DFT results

r²SCAN gives a (110)-oriented Y3GaC surface in Pm-3m a surface energy of 1.3 J/m2.
r²SCAN predicts that a (110)-oriented Zr2Cd surface in I4/mmm has a surface energy of 1.6 J/m2.
r²SCAN gives the (001) surface of Mn2Fe2N in P4/mmm a surface energy of 1.8 J/m2.
r²SCAN gives a (112)-oriented Nb2Si surface in I4/mcm a surface energy of 2.4 J/m2.
GGA-PBE predicts that a (110)-oriented inverse perovskite Ca3SnO surface has a surface energy of 0.8 J/m2.
r²SCAN gives the (112) surface of Ti5Al3 in I4/mmm a surface energy of 2.1 J/m2.
r²SCAN gives a (111)-oriented Ti2NiOs surface in Fm-3m (a different cut) a surface energy of 2.3 J/m2.
r²SCAN predicts that a (001)-oriented YPd2Ge2 surface in I4/mmm has a surface energy of 1.4 J/m2.
r²SCAN gives a (100)-oriented ZrRh3B surface in Pm-3m a surface energy of 2.2 J/m2.
r²SCAN predicts that a (111)-oriented L12 YPd3 surface has a surface energy of 1.5 J/m2.
r²SCAN gives a (01-18)-oriented LiNdTeS surface in R-3m a surface energy of 0.4 J/m2.
r²SCAN gives the (110) surface of ScRh2Sn in Fm-3m a surface energy of 1.2 J/m2.